First-principles data

Crystal, Symmetry, Case, Functional, Remark, Result
WMo, Cmme, +2% isotropic strain within the (100) plane, CHGNet 0.3.0 (machine-learned potential), -, strain energy 9.946 meV atom⁻¹; direction-averaged in-plane stress σ_ip (positive for tension) 4.571 GPa
InSc3N4, P-6m2, +2.25% shear strain between [11-20] and [0001], MACE-MPA-0 (machine-learned potential), -, strain energy 2.276 meV atom⁻¹; stress in shear 2.351 GPa
GaTe, -, "two-dimensional (2D) nanosheet, biaxially strained in plane by +1.2%", GGA-PBE, -, strain energy 2.243 meV atom⁻¹; mean normal membrane stress (tension positive) 0.783 N/m
SnO2, C2, "+2% biaxial strain in the (001) plane, other dimensions held", GGA-PBEsol, -, strain energy 2.135 meV atom⁻¹; direction-averaged in-plane stress σ_ip (positive for tension) 0.863 GPa
high quartz (SiO₂), -, uniaxial strain ∥ [11̄00]: -1.5%, non-SCC DFTB (tight binding), -, strain energy 1.113 meV atom⁻¹; uniaxial stress (tension positive) -1.804 GPa
Mo₃InTe₃, P6₃/m, uniaxial strain ∥ [112̄0]: +1%, PET-OMAD-S (machine-learned potential), -, strain energy 0.298 meV atom⁻¹; uniaxial stress (tension positive) 0.366 GPa
Janus SnSSe, -, +0.8% isotropic strain within the (0001) plane, PET-OMat-S+D3(BJ) (machine-learned potential), -, strain energy 1.112 meV atom⁻¹; direction-averaged in-plane stress σ_ip (positive for tension) 0.816 GPa
Ta₂MoCo₉, R3m, +1.6% isotropic strain within the (0001) plane, GGA-PBEsol, doubtful, strain energy 9.685 meV atom⁻¹